Task: estimate the HSE06 hybrid DFT result for a vacancy on the Ga site near the interface of Al2O3 and In0.5Ga0.5As (110) (9.1 Å deep in In0.5Ga0.5As at the lower interface 2, In0.5Ga0.5As(110)/Al2O3, 4 As neighbours) (remark: one site in one model; the defect moves or rebonds away from this site; this method missed its lab check).
Answer: isotropic part of the 69Ga hyperfine tensor at the atom with the largest spin, charge state 0 1625.3 MHz

Task: estimate the HSE06 hybrid DFT result for an O monovacancy close to the am-SiO2/beta-Ga2O3(-201) heterointerface (1.0 Å into the β-Ga2O3 from interface 1, at a site bonded to 3 Ga + 1 Si) (remark: one site in one model; this method missed its lab check).
Answer: isotropic part of the 69Ga hyperfine tensor at the atom with the largest spin, charge state +1 2304.8 MHz

Q: What does HSE06 hybrid DFT give for C on O's site with added H near the interface of amorphous Al2O3 on amorphous InGaZnO4 (2.8 Å into the amorphous InGaZnO4 from interface 1) (remark: one site in one model; its depth differs with its charge; this method missed its lab check)?
A: The isotropic part of the 69Ga hyperfine tensor at the atom with the largest spin, charge state +4 is 1811.3 MHz.